oxygen vacancy with an added fluorine atom near the interface of amorphous HfO2 deposited on monolayer WS2, 1.1 Å into the amorphous HfO2 from interface 1 by HSE06+D3(BJ) (remark: one site in one model; the defect moves or rebonds away from this site; a lower structure may be missing; not checked against measurements) => binding energy (positive if bound) relative to interstitial F 5.1 Å into the amorphous HfO2 (Fermi level at the VBM of monolayer WS2) 1.93 eV, binding energy (positive if bound) relative to interstitial F 5.1 Å into the amorphous HfO2 (Fermi level at mid-gap of monolayer WS2) 1.93 eV, binding energy (positive if bound) relative to interstitial F 5.1 Å into the amorphous HfO2 (Fermi level at the CBM of monolayer WS2) 1.93 eV
Mo(PhEt)2 adsorbed on Mo(321) precovered with 0.6 PhEt per nm², 1.67 nm² cell, PhEt: ethylbenzene by RPBE//rev-vdW-DF2 (remark: the same calculation in rev-vdW-DF2 missed its lab check on clean surfaces; an adsorbate's ring lies on the surface, and has nearly left its metal) => adsorption energy (negative values indicate binding) -2.39 eV, adsorption energy relative to that on the clean surface (positive = destabilized) 0.49 eV
sinoite (Si2N2O), complex formed by a P-on-Si substitution and a F-on-O substitution, charge -2, C1 symmetry, atom: the defect's F, with 1 Si as neighbours by RPBE at r2SCAN's lattice => highest single-atom vibrational wavenumber with all other atoms frozen 706 cm^-1
bare α-Al2O3(1-102), ordered monolayer of the sulfonic acid C12H26O3S (R-SO3H → RSO3* + H*, R = dodecyl, H* on a surface anion), 2.74 molecules per nm², 2 per cell by BEEF-vdW on rev-vdW-DF2 geometries (remark: not checked against measurements) => ΔE_rxn per molecule (vs uncoated surface + gas, negative if favourable) -3.69 eV
As on Si's site near the interface of SiO2 on Si0.75Ge0.25(001) strained to Si, 1.2 Å into the amorphous SiO2 from interface 1, at a site bonded to 4 O by r2SCAN (remark: one site in one model; includes a wider rearrangement of the stack; the defect moves or rebonds away from this site; the same calculation in HSE06 missed its lab check) => effective correlation energy U (negative for negative-U behavior), charge state 0 0.12 eV
wurtzite GaN (P63mc), Mn on Ga's site next to a vacancy of N, net spin 3 μB at charge +2 and 4 μB at charge +1 by r2SCAN (remark: such energies were too low in their lab check) => vertical emission energy for radiative electron capture at charge state +2 1.42 eV, vertical photoionisation energy for hole release from charge state +2 0.95 eV
Sb-for-Si substitution at the bilayer-graphene/Pnma NiSi(010) coincidence interface, one solute atom per 1.13 nm², matched at 4:21 surface cells, rotated by 12.6°, graphene strained by 2.4% and 1% by RPBE+D4 (remark: the same calculation in r2SCAN missed its lab check; an idealized interface, with no sites tried inside the graphene) => free-surface minus interface segregation energy per solute atom (Rice-Wang, negative = embrittling), with the solute on the NiSi fracture surface -0.01 eV
the reaction Ni(EtCp)2* + H* → Ni(EtCp)* + EtCpH* on Al-terminated Ni2Al3(10-11), EtCpH: 1-ethylcyclopentadiene by harmonic transition-state theory on optB88-vdW//rev-vdW-DF2 (remark: the same calculation in rev-vdW-DF2 missed its lab check on barriers; the path may rise further; only an estimate, as no saddle converged) => common logarithm of the rate constant of the forward reaction in s⁻¹ per site, at 200 °C and unit coverages 2.0, common logarithm of the rate constant of the forward reaction in s⁻¹ per site, at 300 °C and unit coverages 3.9, common logarithm of the rate constant of the forward reaction in s⁻¹ per site, at 400 °C and unit coverages 5.1, log10 k_b (s⁻¹ per site, unit coverages) at 300 °C -20.2
one O atom on free-standing monolayer h-BN with a 21.8° tilt boundary of pentagons and heptagons, with B-B bonds, the relaxed defect's two sides differ, and one is called the upper by rev-vdW-DF2 on r2SCAN+rVV10 geometries (remark: barely checked against measurements) => binding energy E_b at the lowest-energy site (with respect to the isolated atom, positive for binding) 7.14 eV, formation energy at the deepest site with ½ O2 as reference -4.08 eV, deepest-site energy with respect to the adsorbed atom on the undefected layer -5.20 eV
Ti(N(CH3)2)2Cl2 adsorbed on Al-terminated γ-TiAl(110) precovered with 5.8 C2H5 per nm², 1.37 nm² cell by r2SCAN+rVV10//rev-vdW-DF2 (remark: the same calculation in rev-vdW-DF2 missed its lab check on clean surfaces; the surface itself rearranges; may include a further rebuilding of the surface; the slab's lower magnetic state isn't used) => adsorption energy (negative values indicate binding) -0.60 eV
GaAl3P4 (P-43m, #215), Mo-on-Ga substitution, an ordered alloy, with the pure elements as reservoirs by HSE06 (remark: a hybrid suits this metal reservoir poorly; not checked against measurements) => E_form (E_F at midgap) 2.56 eV, most stable charge state with the Fermi level at midgap 1 e, formation energy E_f of the defect with charge +1 for a Fermi level at the top of the valence band 1.40 eV, formation energy E_f of the defect with charge 0 for a Fermi level at the top of the valence band 2.72 eV, formation energy E_f of the defect with charge -1 for a Fermi level at the top of the valence band 4.64 eV
Si–O bond-breaking reaction of H3PO4 with the aluminum silicate cluster Si(OH)3-OAl(OH)2(H2O) in water, 3 further explicit waters, etchant at 1 mol/L, associative path by ωB97M-V/C-PCM//B3LYP-D4 (remark: this method missed its lab check; the metal has fewer neighbors than in many solids, so may react far more easily than its film; the metal may hold too few waters; forms with a further bridge, which can be much lower, were left out) => ΔG‡ at 25 °C (maximum rise in G from the reactants or any prior minimum) 48.8 kJ/mol, log10(k_Eyring/s⁻¹) per bond at 25 °C with 1 mol/L etchant 4.3
the gas-phase dissociation ScCl2(NEt2)⁻ → ScCl2 + NEt2⁻ by ωB97M-V//ωB97X-D3(BJ) (remark: not checked against measurements; unsure, as CCSD(T) disagrees) => dissociation energy D_0 4.27 eV
B1 PbS, Zr-on-Pb substitution by r2SCAN+rVV10 => Bader charge on Zr for defect charge state q = +2 2.19 e
amorphous InGaO_x (In/Ga = 2/1), metal atom (of those within 4 Å) whose 1s level changes most at an O vacancy (charge +2) by LAK on r2SCAN geometries (remark: such values missed their lab check, which had only other elements; a learned potential made the glass; some sites include a lasting rearrangement of the glass) => mean absolute ¹¹⁵In NQCC (C_Q) for the 5 sites with 6 O in the first coordination shell 190 MHz
clean (100) surface of germanium with p(2×2) ordering of buckled dimers, O atom (bonded to C; one of 2 alike) of intact adsorbed CoCp(CO)2, coverage 0.78 per nm² by r2SCAN ΔSCF on r2SCAN+rVV10 geometries (remark: not checked against measurements; less sure, as electrons probably drifted into a level that the hole pulls down) => core-level O 1s binding-energy shift (relative to O bonded to C in gaseous CoCp(CO)2) -0.33 eV, final-state (screening) part of the O 1s shift (relative to O bonded to C in gaseous CoCp(CO)2) -1.99 eV
P on Al sites at the coincidence-matched interface of Si-terminated 3C-SiC(111) with Al3Sc(111), one solute atom per 1.16 nm², matched at 4:13 surface cells, rotated by 13.9°, SiC strained by 4.1% and 4.1% by r2SCAN (remark: not checked against measurements; an idealized interface, with no sites tried inside the SiC) => minimum segregation energy over all sites, relative to a substitutional site in bulk Al3Sc (negative if bound) -1.11 eV
AlN (F-43m), in shear on (111) along [11-2], other stresses relaxed by HSE06 on r2SCAN geometries (remark: on a coarse k-mesh that may miss the band edges) => band gap at the r2SCAN maximum stress 4.23 eV
monoclinic Ga2O3, complex formed by a Zn-on-Ga substitution and a Si-on-Ga substitution, charge +1, spin 1/2, on the Ga site with 4 O at a mean 1.84 Å and the Ga site with 4 O at a mean 1.84 Å, about C1 symmetry, nucleus: Ga with 4 O at 1.82 to 1.87 Å, 3.26 Å from the atom with the most spin by HSE06 => ∫(ρ↑ − ρ↓) dV over the atom's Voronoi cell -0.003 electrons, s-orbital spin population in the atom's PAW sphere -0.002 electrons, p contribution to the site's PAW-sphere spin magnetisation -0.003 electrons, d contribution to the site's PAW-sphere spin magnetisation 0.001 electrons
amorphous GaZnO_x (Ga/Zn = 1/2), O atom (bonded to 1 Ga and 2 Zn at 1.84 to 2.01 Å), defect-free, quenched sample 7 by r2SCAN (remark: such values missed their lab check; a learned potential made the glass) => C_Q(¹⁷O) -3.80 MHz, EFG tensor asymmetry 0.55
a free-standing (0001) film of 6 cation layers cut from wurtzite (P63mc) ZnO, 2×2 cell, with 3 × (Cl⁻ added on the positive face and H⁺ added on the negative face) per 36 Å² cell by r2SCAN+rVV10 (remark: not checked against measurements) => CN_eff (cation layer 1 from the polarization's positive face) 4.4, CN_eff (cation layer 2 from the polarization's positive face) 3.9, CN_eff (cation layer 3 from the polarization's positive face) 4.0, CN_eff (cation layer 4 from the polarization's positive face) 4.0, CN_eff (cation layer 5 from the polarization's positive face) 3.9, CN_eff (cation layer 6 from the polarization's positive face) 3.8
SiH3CH3 adsorbed on Si-terminated tetragonal MoSi2(112) precovered with 2.4 (CH3)3CN per nm², 1.65 nm² cell by rev-vdW-DF2 (remark: this method missed its lab check on clean surfaces; the clean surface's cell may differ in width) => adsorption energy relative to that on the clean surface (positive = destabilized) 0.01 eV
C (Fd-3m), Sc on C's site, charge 0, spin 1/2, about Cs symmetry, nucleus: C with 3 C at 1.46 to 1.51 Å and 1 Sc at 1.86 Å, with the most spin, mean of 2 alike by r2SCAN on HSE06 geometries (remark: in a test radical the isotropic part was over 25% off the all-electron value) => isotropic ¹³C hyperfine coupling constant 56.5 MHz, axial component b of the carbon-13 hyperfine tensor (A∥ = a + 2b) 39.5 MHz
the gas-phase protolysis WF6 + CH3C(O)OH → W(CH3C(O)O)F5 + HF by PBE0-D3(BJ)//ωB97X-D3(BJ) (remark: the same calculation in ωB97M-V missed its lab check on transition metals' reaction enthalpies) => enthalpy change of the reaction at 298 K 37.3 kJ/mol